{"compound": "reactant complex of the gas-phase insertion Ti(CH3)2Cp2 + SiCl2 → Ti(SiCl2CH3)(CH3)Cp2", "system": "spin-zero state", "method": "r²SCAN-D4//ωB97X-D3(BJ)", "remark": "not checked against measurements", "relative enthalpy ΔH at 298 K (isolated reactants taken as zero) [kJ mol⁻¹]": -48.2}
{"compound": "the reactant complex of the gas-phase abstraction Co(tmeda)Cl2 + NH2 → Co(CH3N(CH2)CH2CH2N(CH3)CH3)Cl2 + NH3", "system": "triplet; tmeda: tetramethylethylenediamine", "method": "ωB97M-V//ωB97X-D3(BJ)", "remark": "not checked against measurements; spin-contaminated", "relative enthalpy ΔH at 298 K (isolated reactants taken as zero) [kJ mol⁻¹]": -70.4}
{"compound": "post-reaction complex of the gas-phase ligand exchange Cu(acac)2 + BCl3 → Cu(acac)Cl + BCl2OC(CH3)(CHC(CH3)(O))", "system": "doublet; acac: acetylacetonate", "method": "r²SCAN-D4//ωB97X-D3(BJ)", "remark": "not checked against measurements", "relative enthalpy ΔH at 298 K (isolated reactants taken as zero) [kJ mol⁻¹]": -126.3}
{"compound": "an intermediate of the gas-phase ligand exchange MoH(O)2Br + BH3 → MoH2(O)2 + BH2Br", "system": "singlet, with both the old and the new bonds", "method": "ωB97M-V//ωB97X-D3(BJ)", "remark": "not checked against measurements", "relative enthalpy ΔH at 298 K (isolated reactants taken as zero) [kJ mol⁻¹]": -77.7}
{"compound": "entrance-channel complex of the gas-phase W(CH3)2F4 + Al(CH3)3 → W(CH3)3F3 + Al(CH3)2F exchange reaction", "system": "spin-zero state", "method": "r²SCAN-D4//ωB97X-D3(BJ)", "remark": "not checked against measurements", "relative enthalpy ΔH at 298 K (isolated reactants taken as zero) [kJ mol⁻¹]": -52.8}
{"compound": "entrance-channel complex of the gas-phase PtF6 + In(CH3)3 → Pt(CH3)F5 + In(CH3)2F exchange reaction", "system": "triplet state", "method": "PW6B95-D3(BJ)//ωB97X-D3(BJ)", "remark": "not checked against measurements; strong spin-orbit coupling is left out", "relative enthalpy ΔH at 298 K (isolated reactants taken as zero) [kJ mol⁻¹]": -399.1}
{"compound": "reactant complex of the gas-phase abstraction W((CH3)3CN)2(N(CH3)2)2 + H → W((CH3)3CN)2(CH3NCH2)(N(CH3)2) + H2", "system": "doublet state", "method": "PW6B95-D3(BJ)//ωB97X-D3(BJ)", "remark": "not checked against measurements", "relative enthalpy ΔH at 298 K (isolated reactants taken as zero) [kJ mol⁻¹]": -45.7}
{"compound": "the reactant complex of the gas-phase protolysis W(NH2)3Cl2 + NH3 → W(NH2)4Cl + HCl", "system": "doublet", "method": "PBE0-D3(BJ)//ωB97X-D3(BJ)", "remark": "not checked against measurements; strong spin-orbit coupling is left out", "relative enthalpy ΔH at 298 K (isolated reactants taken as zero) [kJ mol⁻¹]": -69.6}
{"compound": "post-reactive complex for In(CH3)2F + Al(CH3)3 → In(CH3)3 + Al(CH3)2F (ligand exchange, gas phase)", "system": "spin-zero state", "method": "PBE0-D3(BJ)//ωB97X-D3(BJ)", "remark": "not checked against measurements", "relative enthalpy ΔH at 298 K (isolated reactants taken as zero) [kJ mol⁻¹]": -159.5}
{"compound": "the reactant complex of the gas-phase abstraction Pt(CH3)3Cp + NH2 → Pt(CH2)(CH3)2Cp + NH3", "system": "doublet", "method": "PBE0-D3(BJ)//ωB97X-D3(BJ)", "remark": "not checked against measurements", "relative enthalpy ΔH at 298 K (isolated reactants taken as zero) [kJ mol⁻¹]": -8.6}
{"compound": "gas-phase adduct of Ru(CO)4 with H2S preceding oxidative addition to form RuH(SH)(CO)4", "system": "spin-zero state", "method": "r²SCAN-D4//ωB97X-D3(BJ)", "remark": "not checked against measurements", "relative enthalpy ΔH at 298 K (isolated reactants taken as zero) [kJ mol⁻¹]": -70.6}
{"compound": "exit-channel complex of the protolysis RuCl2(CO)3(g) + HI(g) → RuClI(CO)3(g) + HCl(g)", "system": "spin-zero state", "method": "PBE0-D3(BJ)//ωB97X-D3(BJ)", "remark": "not checked against measurements", "relative enthalpy ΔH at 298 K (isolated reactants taken as zero) [kJ mol⁻¹]": -100.5}
{"compound": "product complex of the gas-phase protolysis Ti(N(CH3)2)3Cp + HI → Ti(N(CH3)2)3I + CpH", "system": "spin-zero state", "method": "PW6B95-D3(BJ)//ωB97X-D3(BJ)", "remark": "not checked against measurements", "relative enthalpy ΔH at 298 K (isolated reactants taken as zero) [kJ mol⁻¹]": -63.0}
{"compound": "reactant complex of the gas-phase ligand exchange Ir(CH2CHCHCH2)Cp + AlCl3 → Ir(CH2CHCHCH2)Cl + AlCpCl2", "system": "spin-zero state", "method": "PW6B95-D3(BJ)//ωB97X-D3(BJ)", "remark": "not checked against measurements", "relative enthalpy ΔH at 298 K (isolated reactants taken as zero) [kJ mol⁻¹]": -137.1}
{"compound": "intermediate of the gas-phase oxidative addition Ir(EtCp)(CO) + SiH2Cl2 → IrH(SiHCl2)(EtCp)(CO)", "system": "triplet electronic state, with both the bonds the reaction breaks and those it forms", "method": "PW6B95-D3(BJ)//ωB97X-D3(BJ)", "remark": "not checked against measurements; strong spin-orbit coupling is left out", "relative enthalpy ΔH at 298 K (isolated reactants taken as zero) [kJ mol⁻¹]": -27.6}
{"compound": "the reactant complex of the gas-phase ligand exchange AlH(CH3)2 + BBr3 → AlH(CH3)Br + BBr2CH3", "system": "singlet", "method": "PW6B95-D3(BJ)//ωB97X-D3(BJ)", "remark": "not checked against measurements", "relative enthalpy ΔH at 298 K (isolated reactants taken as zero) [kJ mol⁻¹]": -132.4}
{"compound": "the product complex of the gas-phase ligand exchange Ir(CH2CHCH2)(CO)3 + SiH3N(CH3)2 → Ir(N(CH3)2)(CO)3 + SiH3CH2CHCH2", "system": "singlet", "method": "r²SCAN-D4//ωB97X-D3(BJ)", "remark": "not checked against measurements", "relative enthalpy ΔH at 298 K (isolated reactants taken as zero) [kJ mol⁻¹]": 53.0}
{"compound": "reactant complex of the gas-phase protolysis Ta((CH3)3CN)(N(CH3)2)3 + N2H4 → Ta((CH3)3CN)(N(CH3)2)2(NH2NH) + HN(CH3)2", "system": "spin-zero state", "method": "ωB97M-V//ωB97X-D3(BJ)", "remark": "not checked against measurements", "relative enthalpy ΔH at 298 K (isolated reactants taken as zero) [kJ mol⁻¹]": -45.3}
{"compound": "product complex of the gas-phase ligand exchange Ni(tmeda)Cl2 + AlI3 → Ni(tmeda)ClI + AlClI2", "system": "triplet; tmeda: tetramethylethylenediamine", "method": "PBE0-D3(BJ)//ωB97X-D3(BJ)", "remark": "not checked against measurements", "relative enthalpy ΔH at 298 K (isolated reactants taken as zero) [kJ mol⁻¹]": -163.3}
{"compound": "product complex of the gas-phase protolysis TaH3Cp2 + PH3 → TaH3(PH2)Cp + CpH", "system": "spin-zero state", "method": "PW6B95-D3(BJ)//ωB97X-D3(BJ)", "remark": "not checked against measurements", "relative enthalpy ΔH at 298 K (isolated reactants taken as zero) [kJ mol⁻¹]": 158.4}
{"compound": "encounter complex in the gas-phase protolytic reaction of SiHCl2OH with H2O yielding SiHCl(OH)2 and HCl", "system": "spin-zero state", "method": "PW6B95-D3(BJ)//ωB97X-D3(BJ)", "remark": "not checked against measurements", "relative enthalpy ΔH at 298 K (isolated reactants taken as zero) [kJ mol⁻¹]": -27.5}
{"compound": "the reactant complex of the gas-phase protolysis SnCl4 + CH3C(O)OH → Sn(CH3C(O)O)Cl3 + HCl", "system": "singlet", "method": "PBE0-D3(BJ)//ωB97X-D3(BJ)", "remark": "not checked against measurements", "relative enthalpy ΔH at 298 K (isolated reactants taken as zero) [kJ mol⁻¹]": -36.8}
{"compound": "reactant complex of the gas-phase abstraction Nb((CH3)3CN)(N(CH3)2)3 + CH3 → Nb(CH3C(CH2)(CH3)N)(N(CH3)2)3 + CH4", "system": "doublet state", "method": "PW6B95-D3(BJ)//ωB97X-D3(BJ)", "remark": "not checked against measurements", "relative enthalpy ΔH at 298 K (isolated reactants taken as zero) [kJ mol⁻¹]": -4.8}
{"compound": "post-reactive complex for SiBr4 + AlI3 → SiBr3I + AlBrI2 (ligand exchange, gas phase)", "system": "spin-zero state", "method": "PBE0-D3(BJ)//ωB97X-D3(BJ)", "remark": "not checked against measurements", "relative enthalpy ΔH at 298 K (isolated reactants taken as zero) [kJ mol⁻¹]": -36.7}